Simulation summary

At the optB88-vdW//rev-vdW-DF2 level, CH<sub>2</sub>CHCH<sub>2</sub>O* dissociation to CH<sub>2</sub>CHCHO* + H* at the (0001) surface of ruthenium (remark: the same calculation in rev-vdW-DF2 missed its lab check) shows a forward barrier E<sub>a</sub>,fwd, referenced to the adsorbed reactant of 0.49 eV.